Q: What does PBE+D3(BJ) give for ZnSiN2 (P3m1)?
A: The volume is 10.5 Å³ per atom.

Q: What does PET-OMAD-S (machine-learned potential) give for Cs2Au2Zr2PN3 (Fmm2)?
A: The volume is 26.1 Å³ per atom.

Q: What does rev-vdW-DF2 give for TaMoSe2Te2 (P-6m2) (+2.4% uniaxial strain along [1-100])?
A: The density of states within about 0.2 eV of the Fermi level is 0.567 states/eV per atom, the energy relative to the unstrained cell is 4.996 meV/atom and the uniaxial stress, positive in tension is 2.850 GPa.

Task: estimate the PET-OMat-S (machine-learned potential) result for Ru2GeSi (P21) (+0.5% biaxial strain in the (001) plane) (remark: without LO-TO splitting).
Answer: top optical phonon 408 cm⁻¹

Task: estimate the DFT-PBEsol result for cubic Laves phase ScAl2 (remark: doubtful).
Answer: density of states within about 0.2 eV of the Fermi level 0.606 states/eV per atom

Q: What does MACE-MPA-0+D3(BJ) (machine-learned potential) give for La2Cl3I3 (Amm2) (-0.75% uniaxial strain along [100])?
A: The volume is 31.7 Å³ per atom.

Task: estimate the PBE+D3(BJ) result for Ga2B2N3P (Pmm2) (P = 4 GPa).
Answer: density of states within about 0.2 eV of the Fermi level 0.185 states/eV per atom

Task: estimate the WC result for BaCaNb2O6 (P4/mmm) (-2% biaxial strain in the (001) plane).
Answer: calculated band gap 0.00 eV

Task: estimate the rev-vdW-DF2 result for WMoTe4 (P-6m2).
Answer: bulk modulus 40 GPa

Q: What does DFT-PBEsol give for PdNiSi4 (R-3m)?
A: The volume is 14.5 Å³ per atom.

Task: estimate the optB88-vdW result for SiGe (C2/c) (remark: doubtful: it includes the strain energy of another functional's geometry).
Answer: energy relative to the Pmma order -3.603 meV/atom

Task: estimate the GFN1-xTB (tight binding) result for spinel MgTi2O4 (P = 10 GPa).
Answer: volume 8.6 Å³ per atom